r²SCAN with HSE06 band edges run on titanite-type AlCaFO4Si, oxygen-site vacancy (VO), at (0.2, 0.43, 0.91), Wyckoff 8f, defect E_form minimized over allowed chemical potentials (remark: further charges may be stable) finished: formation energy with Fermi level in mid gap = 1.52 eV
r²SCAN+rVV10 with HSE06 band edges run on Te in R-3, interstitial Li finished: transition level above valence band (+1/0) = 0.89 eV, transition level below conduction band (+1/0) = 0.00 eV
HSE run on AgGaSeS in Cc, (010) surface, ending in AgSe over Ga, from the bulk band edges finished: ionization potential = 6.22 eV
r²SCAN with HSE06 band edges run on Sr7Hf(BO3)6 in R-3, Gd on Sr's site, site 3a at 0 0 0 finished: emission width at 300 K (hole capture at charge 0) = 0.77 eV
r²SCAN+rVV10 with HSE06 band edges run on Zr2SeS3 in C2/m, Se on S's site, site 4i at 0.13 0 0.19, in the growth that favours it most finished: formation energy with Fermi level at valence band top (charge 0) = 0.00 eV
r²SCAN+rVV10 run on Ta5S8 in C2/m, (001) surface, ending in TaS over S finished: work function = 4.63 eV
r²SCAN with HSE06 band edges run on zinc tantalum nitride Zn2TaN3 in Cmc2_1, #36, nitrogen-site vacancy (VN), 8b site (0.16, 0.17, 0.38) finished: transition level above valence band (0/-1) = 2.95 eV, transition level below conduction band (0/-1) = 0.54 eV, transition level above valence band (-1/-2) = 3.29 eV, transition level below conduction band (-1/-2) = 0.21 eV
HSE run on barium bismuth indium sulfide Ba2BiInS5 in Cmc2_1, #36, substitutional lanthanum impurity at the barium site (LaBa), 4a site at (0, 0.13, 0.37) finished: transition level above valence band (+1/0) = 2.27 eV, transition level below conduction band (+1/0) = 0.00 eV
HSE run on Sn2O(CN2) (tin(II) oxide carbodiimide) in Pccn, #56, nitrogen-on-oxygen antisite defect (NO) (remark: further charges may be stable) finished: transition level above valence band (0/-1) = 0.01 eV, transition level below conduction band (0/-1) = 1.98 eV
r²SCAN run on KY2CuS4 in Cmcm, (001) surface, ending in half a plane of KCuS over S finished: surface energy = 0.57 J/m2
r²SCAN run on zirconium copper arsenide Zr6CuAs2 in P-62m, #189, (10-10) surface plane, top layer Zr, then As, Zr and Zr2Cu finished: work function = 3.67 eV
r²SCAN+rVV10 with HSE06 band edges run on MgZn2Te3 in Cc, Al on Zn's site, site 4a at 0.0 0.42 -0.0, in the growth that favours it most finished: formation energy with Fermi level at valence band top (charge +1) = -1.09 eV, formation energy with Fermi level at valence band top (charge -1) = 3.45 eV